DFT results

shorted MIM capacitor with a wurtzite Ga0.67Sc0.33N(0001) dielectric and Pd(111) electrodes, single-domain ordered-alloy slab with 8 cation planes, minority cations forming zigzag chains, fcc palladium strained to fit the slab, atomically abrupt interfaces by HSE06 band edges on the r2SCAN+rVV10 line-up (remark: this method missed its lab check) => electron barrier (interface that the polarization points away from) 2.59 eV, electron barrier (interface that the polarization points toward) 2.44 eV, hole barrier (interface that the polarization points away from) 1.72 eV, hole barrier (interface that the polarization points toward) 1.88 eV
ferroelectric Pca2_1 Hf0.5Zr0.5O2(001) film sandwiched between Ti-terminated TiN(111) electrodes under short-circuit conditions, thickness 8 cation planes, ordered alloy, rock-salt TiN strained to the film's in-plane lattice, abrupt single-domain, P relative to the cubic fluorite reference, Nb in place of the metal of the top interface's first electrode plane, P oriented away from the top interface by RPBE on r2SCAN+rVV10 geometries (remark: the same calculation in HSE06 missed its lab check; the film became distorted at an interface) => electron barrier (interface that the polarization points away from) 0.88 eV, electron barrier (interface that the polarization points toward) 0.34 eV, hole barrier (interface that the polarization points away from) 3.24 eV, hole barrier (interface that the polarization points toward) 3.79 eV
a shorted capacitor of tetragonal (P4mm) BaTiO3 (001) between Fe(001) electrodes, 16 cation planes thick, ending in TiO2 below and BaO above, bcc Fe strained to fit the film, abrupt single-domain model, polarized away from the top interface, reached by spontaneous reversal from the opposite polarity by r2SCAN+rVV10 (remark: the same calculation in HSE06 missed its lab check; carriers spilled into the film in r2SCAN+rVV10, so barriers and fields reflect a pinned band edge, not the interface) => electron barrier (interface that the polarization points away from) -0.11 eV, electron barrier (interface that the polarization points toward) -0.14 eV, hole barrier (interface that the polarization points away from) 2.33 eV, hole barrier (interface that the polarization points toward) 2.37 eV
shorted MIM capacitor with a wurtzite Al0.67Sc0.33N(0001) dielectric and Mo(110) electrodes, 8 cation planes thick, ordered alloy with zigzag chains of the rarer cation, bcc Mo strained to fit the film, abrupt single-domain model, with Hf in place of all the outermost cations at its top interface, polarized toward the top interface by PBEsol with a finer k-mesh on r2SCAN+rVV10 geometries (remark: the same calculation in HSE06 missed its lab check) => electron barrier (interface that the polarization points away from) 0.66 eV, electron barrier (interface that the polarization points toward) 0.76 eV, hole barrier (interface that the polarization points away from) 2.08 eV, hole barrier (interface that the polarization points toward) 1.98 eV
PbZr0.5Ti0.5O3(001) thin-film capacitor (polar tetragonal P4mm phase) with Co-terminated CoAl(001) electrodes at zero bias (short circuit), 16 cation planes thick, ending in (Zr,Ti)O2 below and PbO above, ordered alloy, CsCl-type CoAl strained to fit the film, abrupt single-domain model, polarized toward the top interface by HSE06 band edges on the r2SCAN+rVV10 line-up (remark: this method missed its lab check; sensitive to spin) => electron barrier (interface that the polarization points away from) 1.69 eV, electron barrier (interface that the polarization points toward) 0.66 eV, hole barrier (interface that the polarization points away from) 1.85 eV, hole barrier (interface that the polarization points toward) 2.88 eV
Ru/o-ZrO2/Ru stack in short circuit ((111)-oriented Pca2_1 film, (0001)-oriented metal), 6 cation planes thick, hcp Ru strained to fit the film, abrupt single-domain model, polarization counted from cubic fluorite, with 1/2 O removed and 1/2 F added for each outermost cation at its top interface, polarized toward the top interface by TASK on r2SCAN+rVV10 geometries (remark: the same calculation in HSE06 missed its lab check) => electron barrier (interface that the polarization points away from) 1.92 eV, electron barrier (interface that the polarization points toward) 2.08 eV, hole barrier (interface that the polarization points away from) 3.14 eV, hole barrier (interface that the polarization points toward) 2.98 eV
ferroelectric Pca2_1 Hf0.5Zr0.5O2(001) film sandwiched between O-terminated RuO2(100) electrodes under short-circuit conditions, 8 cation planes thick, ordered alloy, rutile RuO2 strained to fit the film, abrupt single-domain model, polarization counted from cubic fluorite, with 1/2 O added and 1/2 H added for each outermost cation at its top interface, polarized away from the top interface by TASK on r2SCAN+rVV10 geometries (remark: the same calculation in HSE06 missed its lab check; sensitive to spin; the film became distorted at an interface) => electron barrier (interface that the polarization points away from) 4.45 eV, electron barrier (interface that the polarization points toward) 2.62 eV, hole barrier (interface that the polarization points away from) 0.89 eV, hole barrier (interface that the polarization points toward) 2.72 eV
a shorted capacitor of tetragonal (P4mm) PbZr0.5Ti0.5O3 (001) between TiC(001) electrodes, 16 cation planes thick, ending in (Zr,Ti)O2 below and PbO above, ordered alloy, rock-salt TiC strained to fit the film, abrupt single-domain model, polarized toward the top interface by TASK on r2SCAN+rVV10 geometries (remark: the same calculation in HSE06 missed its lab check; the electrode is strained by up to 7.7%; carriers spilled into the film in r2SCAN+rVV10, so barriers and fields reflect a pinned band edge, not the interface) => electron barrier (interface that the polarization points away from) 1.23 eV, electron barrier (interface that the polarization points toward) -0.26 eV, hole barrier (interface that the polarization points away from) 2.20 eV, hole barrier (interface that the polarization points toward) 3.68 eV